Calculated properties

According to r2SCAN+SOC, the (110) facet of Ta<sub>8</sub>Sn (I4/mmm) (6.9 Å slab) has a vacuum work function of 4.86 eV. According to PBEsol, the (10-11) facet of Pt<sub>2</sub>NiIn<sub>4</sub> (R-3m) (10.9 Å slab) has a vacuum work function of 4.14 eV. According to PBEsol+D3(BJ), the (100) surface of U2W (I4/mmm) (5.1 Å film) has a vacuum work function of 3.31 eV. According to HSE06, a (11-20)-oriented film of PdNi (~8 Å thick, outermost Pd replaced by Pt) has a vacuum work function of 4.68 eV. According to r2SCAN+SOC, the (10-11) facet of RuPt (R-3m) (9.3 Å slab) has a vacuum work function of 5.29 eV. According to PBEsol, the (11-20) facet of Nb<sub>2</sub>AuC (R3m) (6.2 Å slab) has a vacuum work function of 3.55 eV. According to PBEsol, the (100) facet of Fe<sub>4</sub>Pt<sub>2</sub>Pd<sub>3</sub> (C2/m) (8.0 Å slab) has a vacuum work function of 4.65 eV. At the LDA level, the (110) facet of CaZn<sub>2</sub>Al<sub>2</sub> (P4/nmm) (4.1 Å slab) shows a vacuum work function of 3.78 eV.